Simulation summary

According to r²SCAN, an N vacancy near the interface of SiO2 on Si3N4 (model 2) (0.0 Å into the amorphous Si3N4 from interface 1) (remark: one site in one model; the same calculation in HSE06 missed its lab check) has a transition level above valence band of amorphous Si3N4 (0/-1) of 2.17 eV.